DFT results

When the (100) surface of CaIr2Al2 (space group I4/mmm) is calculated with r²SCAN, the surface energy is 1.49 J/m². When intermetallic Ni₇Ga(331) (space group Fm-3m) is calculated with r²SCAN, the surface energy is 2.25 J/m². We ran r2SCAN+rVV10 on the (021) surface plane of rubidium lanthanum indium telluride RbLa₄InTe₄ (space group C2/m) and found that its surface energy is 0.75 J/m². We ran r2SCAN+rVV10 on the (331) surface plane of sodium lithium antimonide Na₂LiSb (space group F-43m) and found that its surface energy is 0.53 J/m². We ran r²SCAN on the (102) surface of BeZnGe2As4 (space group I-4) and found that its surface energy is 0.84 J/m². We ran r²SCAN on the (100) surface of Ti3Fe9Al4 (space group P4/mmm) and found that its surface energy is 2.10 J/m². When the (110) surface plane of potassium titanium oxide K₂TiO₃ (space group Cc) is calculated with r²SCAN (remark: may be polar), the surface energy is 0.52 J/m². We ran r²SCAN on the (10-12) surface of Ti2V2AlC3 (space group P63/mmc) and found that its surface energy is 2.45 J/m². When the (10-12) surface plane of yttrium zirconium nitride YZr₃N₄ (space group P6₃mc) is calculated with r²SCAN, the surface energy is 1.97 J/m². We ran r²SCAN on intermetallic ThAl₃(10-10) (space group P6₃/mmc) and found that its surface energy is 1.26 J/m². We ran r²SCAN on the (01-12) surface plane of tungsten carbide W₉C₄ (space group R32) and found that its surface energy is 3.08 J/m². We ran LDA on intermetallic ZrIrHg(100) (space group Cmcm) and found that its surface energy is 1.45 J/m². We ran r²SCAN on the (112) surface plane of molybdenum carbide MoC (space group I4₁md) and found that its surface energy is 3.57 J/m². We ran r2SCAN+rVV10 on the (201) surface of AgI (space group P4/nmm) (remark: perhaps lowered by a distortion) and found that its surface energy is 0.28 J/m². When the (310) surface of Sc4Ru3In (space group P4/mmm) is calculated with r²SCAN, the surface energy is 1.80 J/m². We ran r²SCAN on the (211) surface plane of hafnium ruthenium palladium arsenide Hf₂RuPdAs₂ (space group I-42d) (remark: may be polar) and found that its surface energy is 1.85 J/m². When the (111) surface of BeRh2O4 (space group Fd-3m) is calculated with r²SCAN, the surface energy is 1.58 J/m². We ran r²SCAN on KOH(001) (space group P2₁/c) and found that its surface energy is 0.13 J/m². We ran r2SCAN+rVV10 on the (0001) surface plane of potassium scandium telluride K₃Sc₄Te₈ (space group R-3m) and found that its surface energy is 0.40 J/m². We ran r²SCAN on Ru₂TaZrSbTe(201) (space group P-4m2) (remark: may be polar) and found that its surface energy is 1.86 J/m². We ran r²SCAN on the (10-10) surface plane of palladium tungsten nitride PdW₂N₃ (space group P-6m2) and found that its surface energy is 2.44 J/m². When the (101) surface of BaSb2Te4 (space group C2/m) is calculated with r2SCAN+rVV10, the surface energy is 0.31 J/m². When W₄VGe₂Si(001) (space group I4/mcm) is calculated with r²SCAN, the surface energy is 2.19 J/m². When Na₇GdBe₈GaO₃₂As₇(011) (space group C2) is calculated with r²SCAN, the surface energy is 0.77 J/m².